First-principles data

trigonal GST-147 | HSE06 hybrid DFT | computed E$_{gap}$: 0.55 eV; vs lab value: GeSb4Te7 (amorphous): optical gap = 0.5 eV (film, optical transmission)
C$_3$F$_3$BrN$_2$S$_3$ (No. 11) | HSE06+D3(BJ) | computed E$_{gap}$: 2.51 eV
SeOH$_2$ (No. 29), at 1.5 GPa | PBEsol+D3 | computed E$_{gap}$: 2.10 eV
NiNbSi$_3$ (No. 65), +1.6% uniaxial strain along [001] | HSE06 hybrid DFT | computed E$_{gap}$: 0.00 eV
AlGa$_6$PSb$_6$ (No. 44), -1% biaxial strain in the (001) plane | B3LYP+SOC | computed E$_{gap}$: 0.99 eV
C$_{14}$H$_{24}$Si$_2$ (No. 12), at 1 GPa | r²SCAN+rVV10 | computed E$_{gap}$: 4.71 eV
ordered Hf$_{0.25}$Zr$_{0.25}$Ti$_{0.5}$PdCuGa (No. 121), at 7.5 GPa | OFR2 | computed E$_{gap}$: 0.00 eV
CuUC$_2$ (No. 129) | r2SCAN meta-GGA | computed E$_{gap}$: 0.00 eV